Simulation summary

Q: What does DFT-r2SCAN give for orthorhombic CaEuAgSi$_{3}$ (#69) (partner: Al(001), face: (0 0 1))?
A: The work of adhesion W$_{ad}$ on Al(001) (r2SCAN) is 1.45 J/m² and the adhesion-to-cohesion ratio for contact with aluminum (001) at the r²SCAN level is 0.674.